Simulation summary

## InGaZnO4 (amorphous, low density, 5.24 g/cm³), O vacancy (charge +1; the missing O was bonded to 1 In, 1 Ga and 2 Zn; nearest metals In at 1.9 Å, Zn at 2.3 Å, Zn at 2.4 Å, Ga at 2.7 Å and Zn at 3.6 Å)
DFT-HSE06 results
remark: not checked against measurements; a learned potential made the glass
ΔE vs. the mean of the q+1 and q−1 charge states (state q never stable if ΔE > 0): 0.46 eV

## gas-phase reaction LaCp2(OH) → LaCp2 + OH
r2SCAN-D4//PBE0-D3(BJ) results
remark: not checked against measurements
bond dissociation enthalpy, ΔH_298: 503.2 kJ/mol